fcc iridium [Fm-3m, No. 225], v<sub>Ir</sub>-In<sub>Ir</sub> pair, lowest-energy structure on the migration pathway
functional: DFT (PBEsol)
remark: this method missed its lab check
lowest eigenvalue of the elastic dipole tensor (positive for lattice expansion): -4.7 eV
intermediate eigenvalue of the elastic dipole tensor (positive for lattice expansion): -0.7 eV
maximum eigenvalue of the elastic dipole tensor P<sub>ij</sub> (positive = expansive): 1.3 eV

c-boron nitride, v<sub>N</sub>-v<sub>B</sub> pair, charge -1, spin 1/2, about Cs symmetry, nucleus: B with 4 N at 1.52 to 1.59 Å, 1.52 Å from the atom with the most spin, mean of 2 alike
functional: DD-PBE0 on HSE06 geometries
isotropic hyperfine parameter a for ¹¹B: -17.0 MHz
axial part b of the boron-11 hyperfine tensor (where A∥ = a + 2b): 2.92 MHz
C<sub>Q</sub>(¹¹B): -0.48 MHz
∫(ρ↑ − ρ↓) dV over the atom's Voronoi cell: -0.004 electrons

tantalum(IV) carbide (TaC) [Fm-3m, No. 225], vacancy-assisted germanium migration, on the C sublattice, in a pair with one C vacancy
functional: optB86b-vdW on r2SCAN geometries
remark: the same calculation in r2SCAN missed its lab check
E<sub>a</sub> for diffusion at constant c<sub>v</sub>: 3.62 eV

free pair of neutral lithium and hafnium atoms, lowest-lying state found, measured from the free-atom dissociation limit
functional: scalar-relativistic MP2
remark: not checked against measurements; lacks spin-orbit coupling, which matters here
interaction potential at an internuclear distance of 2.2 Å: 0.393 eV

Al-doped InGaZnO<sub>4</sub> (R3m, 11.1% of Zn sites substituted, 1.4×10²¹ cm⁻³), layered Ga/Zn ordering, periodically repeated neutral impurities, r2SCAN lattice of the pure host crystal, spin-orbit coupling not included
functional: TASK on r2SCAN geometries
remark: the same calculation in HSE06 missed its lab check
calculated E<sub>g</sub>(doped) − E<sub>g</sub>(undoped), taken between host-like band edges: 0.072 eV

otherwise clean Si(001)-2×1, with its top layer of Ge, reaction SiHCl* → SiCl* + H* (decomposition of an adsorbed fragment; the group's H moves to a surface Ge atom that is bonded to its site) bridging neighbouring atoms of two dimers in one row (Ge and Ge), 2.36 nm² cell
functional: RPBE//r2SCAN+rVV10
remark: not checked against measurements; the initial surface has a lower form
reaction energy to the product, at the best site found: -0.38 eV

gas-phase reaction Ta(NMe2)5 + H2S → Ta(NMe2)4(SH) + HNMe2
functional: ωB97M-V//PBE0-D3(BJ)
remark: not checked against measurements; the barrier from the reactants' complex may be much higher
single-step enthalpy barrier at 298 K from separated reactants: 13.0 kJ/mol
Δ‡G (one step, 298 K, 1 bar, from separated reactants): 64 kJ/mol
Δ‡G (one step, 500 K, 1 bar, from separated reactants): 98 kJ/mol
Δ‡G (one step, 700 K, 1 bar, from separated reactants): 132 kJ/mol

hydroxylated (-111) face of monoclinic-phase ZrO<sub>2</sub> with bridge-bonded OH at an areal density of 4.5 nm⁻², band of the bend of OH bonded to Hf and Zr (mixed with the Hf-O stretch of OH bonded to Hf and Zr; the 3rd highest in wavenumber of 3 such; one mode per cell) at the reacting site after the step O-H* + HfCl4 → O-HfCl3* + HCl, slab model with a cell area of 1.3 nm²
functional: r2SCAN+rVV10
remark: such values missed their lab check in r2SCAN+rVV10; the product may have lower forms
harmonic vibrational wavenumber ν̃: 486 1/cm

Ca<sub>2</sub>MgPt<sub>2</sub> [Immm, No. 71]
functional: hybrid DFT (HSE06)
remark: not checked against measurements
ρλ along the a axis at constant λ: 13.2 ×10⁻¹⁶ Ω m²
ρ₀λ product along b (constant mean free path approximation): 13.4 ×10⁻¹⁶ Ω m²
ρ₀λ product along c (constant mean free path approximation): 19.1 ×10⁻¹⁶ Ω m²
ρλ averaged over directions at constant λ: 14.8 ×10⁻¹⁶ Ω m²

amorphous In-Ga oxide (In:Ga = 2:1), O atom (bonded to 2 In and 1 Ga; 2.92 Å from the defect) at an O vacancy holding one H (charge +1; as H on metal; the missing O was bonded to 2 In and 1 Ga; nearest metals In at 1.9 Å, In at 2.1 Å, Ga at 2.6 Å, Ga at 3.1 Å and Ga at 3.3 Å)
functional: DFT (r2SCAN)
remark: such values missed their lab check; a learned potential made the glass
¹⁷O NMR quadrupolar coupling parameter C_Q: 5.39 MHz
asymmetry parameter of the nuclear quadrupole interaction: 0.73

In in place of one Rh atom 3.3 Å below the Si-terminated MnP-type RhSi(011) surface, axes b < a < c
functional: rev-vdW-DF2
remark: this method missed its lab check on pure metals; a whole plane shifted sideways, so it may depend on the slab's size
reaction energy of In-for-Rh substitution by InH<sub>3</sub> gas, with 3/2 H<sub>2</sub>(g) and solid Rh as by-products: 0.52 eV

free pair of neutral sodium and scandium atoms, lowest-lying state found, measured from the free-atom dissociation limit
functional: scalar-relativistic MP2
remark: not checked against measurements
interaction potential at an internuclear distance of 0.9 Å: 87.33 eV
interaction potential at an internuclear distance of 1 Å: 61.09 eV
interaction potential at an internuclear distance of 1.1 Å: 42.21 eV
interaction potential at an internuclear distance of 1.2 Å: 29.05 eV
interaction potential at an internuclear distance of 1.3 Å: 20.15 eV
interaction potential at an internuclear distance of 1.4 Å: 13.99 eV

gaseous RuCpCl⁻, doublet, anion of: chloro(cyclopentadienyl)ruthenium
functional: ωB97X-D3(BJ)
remark: a ground state's spin is unsure
minimum Ru–C distance between central atom and ligand: 2.112 Å
largest Ru–C separation between centre and ligand: 2.220 Å
Ru–Cl interatomic distance: 2.367 Å
angle subtended at Ru by Cl and the cyclopentadienyl ring centre: 166 degrees

Be-doped rock-salt MgO (4 Be replacing Mg in 16 formula units), +2% biaxially strained (111) film modeled by one SQS, P1 space group, pseudocubic axes ordered a ≤ b ≤ c
functional: DFT (LDA)
remark: not checked against measurements; for one orientation of the dopants; includes local shifts around the defects
average Mg polar off-centering along a: 0.048 Å
average b-axis polar displacement of magnesium atoms: 0.054 Å
average polar displacement of Mg along c: 0.072 Å
ionic polarization calculated from formal charges: 52.8 μC cm⁻²

isolated Rh adatom on O-covered W(110) (0.5 ML O in threefold hollows, 2×1 structure)
functional: rev-vdW-DF2
remark: the same calculation in r2SCAN+rVV10 missed its lab check on metal adatoms; the adatom is metastable, as it's lower once it enters or rearranges the surface
adatom adsorption energy, E<sub>ads</sub> = E(slab+atom) − E(slab) − E(atom): -5.441 eV

bond scission of adsorbed CF<sub>2</sub>O that gives CF<sub>2</sub>* and O* on rhodium (111)
functional: rev-vdW-DF2
d<sub>TS</sub>(O-C), breaking bond: 2.05 Å
ν<sub>imag</sub> of the transition state (magnitude, slab frozen): 437 1/cm
transition-state net Bader charge of the adsorbate: -0.73 e
zero-point energy contribution to the forward activation barrier: -0.05 eV